Computed values

Task: estimate the r2SCAN+rVV10 result for the etch step (*Si)3Si(CH3) + HF(g) + HF(g) → (*Si)3SiF + CH4(g) + HF(g) (HF replacing CH3, with a second HF as the proton's relay) on CH₃-terminated Si(111) (one CH₃ per top-layer Si) (1.15 nm² cell).
Answer: Si-F distance at the transition state (a bond that the reaction forms) 3.04 Å, F-H distance at the transition state (a bond that the reaction forms) 1.23 Å, C-H distance at the transition state (a bond that the reaction forms) 1.25 Å, F-H distance at the transition state (a bond that the reaction breaks, shorter of two) 1.07 Å, F-H distance at the transition state (a bond that the reaction breaks, longer of two) 1.35 Å and Si-C distance at the transition state (a bond that the reaction breaks) 2.14 Å

Q: What does r2SCAN+rVV10 give for the etch step (*O)2SiCl2 + HF(g) → (*O)SiCl2F + *OH (HF breaking the Si-O back bond; once the site has reacted with 1 HCl) on α-cristobalite SiO2(101) with 4.9 Cl per nm² (1.63 nm² cell)?
A: The Si-F distance at the transition state (a bond that the reaction forms) is 1.89 Å, the O-H distance at the transition state (a bond that the reaction forms) is 1.12 Å, the F-H distance at the transition state (a bond that the reaction breaks) is 1.24 Å, the Si-O distance at the transition state (a bond that the reaction breaks) is 1.77 Å and the lower bound on the transition state's imaginary frequency is 560 cm-1.

Task: estimate the r2SCAN+rVV10 result for the etch step (*N)(*O)2SiF + HF(g) + HF(g) → (*N)(*O)SiF2 + *OH + HF(g) (HF breaking the Si-O back bond, with a second HF as the proton's relay) on a-Si₂N₂O with coverages of 1.7 nm⁻² for NH₂, 3.4 nm⁻² for OH and 3.4 nm⁻² for NH (at the Si that starts bonded to F at 1.59, O at 1.62, O at 1.62 and N at 1.70 Å, whose 1.62 Å bond breaks, 1.18 nm² cell) (remark: one patch of a glass that a learned potential made; one site of one small amorphous model; the surface is metastable, as it has a lower form).
Answer: Si-F distance at the transition state (a bond that the reaction forms) 2.04 Å, F-H distance at the transition state (a bond that the reaction forms) 1.17 Å, O-H distance at the transition state (a bond that the reaction forms) 1.00 Å, F-H distance at the transition state (a bond that the reaction breaks, shorter of two) 1.10 Å, F-H distance at the transition state (a bond that the reaction breaks, longer of two) 1.59 Å and Si-O distance at the transition state (a bond that the reaction breaks) 1.75 Å